CoPtCu10 (space group C2/m), under 1.5 GPa | DFT-LDA | calculated bandgap energy: 0.00 eV
Cu2Al3 (space group P-3m1), uniaxial [11-20] strain of +2% | DFT (PBEsol) | DOS near E_F (about ±0.2 eV): 0.257 states/eV per atom | strain energy E_s: 2.409 meV atom⁻¹ | σ (uniaxial, tension positive): 2.457 GPa
AuAsS2 (space group Pm), in the unit cell of AuPS2 | BEEF-vdW | wavenumber of the lowest-lying optical phonon at the Brillouin zone centre (negative if imaginary): 68.89 cm⁻¹
stannite Cu2HgSiTe4, uniaxial [100] strain of +0.8% | PET-OMat-S (machine-learned potential) | wavenumber of the lowest-lying optical phonon at the Brillouin zone centre (negative if imaginary): 31.53 cm⁻¹
Ag2CoAl3 (space group P4/mmm) | HSE06 hybrid DFT | formation energy from the elements: -0.21 eV per atom
Ba2ScBiO6 (space group R-3), +1% isotropic strain within the (0001) plane | HSE06 hybrid DFT | wavenumber of the lowest-lying optical phonon at the Brillouin zone centre (negative if imaginary): 36.14 cm⁻¹
ZnSeF (space group C2), +1.6% isotropic strain within the (001) plane | MACE-MPA-0+D3(BJ) (machine-learned potential) | volume: 20.6 Å^3/atom
LiScSe2 (space group R-3m) | AM05 | harmonic average of the effective mass of holes over crystal directions: 0.374 mₑ
In2AlGaSbAs3 (space group Cm) | HSE06 hybrid DFT | harmonic average of the effective mass of holes over crystal directions: 0.106 mₑ | mixing energy relative to In2Al2SbAs3 and In2Ga2SbAs3 in the Cm structure: 8.780 meV atom⁻¹
MoCo5 (space group Cmmm), on the lattice of MoPd5 | r2SCAN meta-GGA | net spin moment: 1.71 μ_B/atom
Mo2IrRh (space group P4/mmm) | PBEsol+SOC | DOS near E_F (about ±0.2 eV): 0.549 states/eV per atom | mean Fermi speed: 6.552 10⁵ m/s
HgGa2S2Se2 (space group C2), +1.5% shear deformation between [100] and [010] | r2SCAN meta-GGA | static dielectric constant κ: 12.0